Simulation summary

Compound  Symmetry  Method  Remark  Result
WMoSeS3  P3m1, trigonal  GW (G₀W₀@r2SCAN)  -  calculated bandgap 1.2 eV
SrPd4Au2  I4/mmm, tetragonal  r²SCAN  -  mean Bader charge on strontium atoms 1.40 e; mean Bader charge on palladium atoms -0.22 e; mean Bader charge on gold atoms -0.26 e
KPbTbBr6  P-31c  r2SCAN+rVV10  4f levels left out  convex hull distance ΔE_hull 31 meV/atom; ρ_calc 4.45 g/cm3; formation energy with SOC -1.706 eV/atom
Ag5PSe6  C2/m, monoclinic  r²SCAN  -  ε″ (interband, 0.5 eV) 97; ε″ (interband, 0.75 eV) 46; ε″ (interband, 1 eV) 23; ε″ (interband, 1.25 eV) 14; ε″ (interband, 1.5 eV) 10; ε″ (interband, 2 eV) 5.4
Sc4PdCu3  P4/mmm  r²SCAN  -  Pd-site Vzz -1.57 ×10²¹ V/m²; ηQ(Pd) 0.00; magnitude of the Pd quadrupole coupling constant 25.1 MHz; highest nuclear quadrupole resonance frequency of palladium 7.53 MHz
Ca3O2(AsO4)  Cmc21  HSE06  -  calculated bandgap 2.5 eV
delta-NbN  -  r²SCAN  -  Nb 4d orbital occupancy per atom 3.5; occupied Nb 4d band centre relative to EF -4.46 eV; N 2p orbital occupancy per atom 4.1; occupied N 2p band centre relative to EF -6.36 eV
CaNiP2O7  P-1, triclinic  r2SCAN+U  -  C11 169 GPa; C12 61.3 GPa; C13 63.4 GPa; C22 207 GPa; C23 52.2 GPa; C33 103 GPa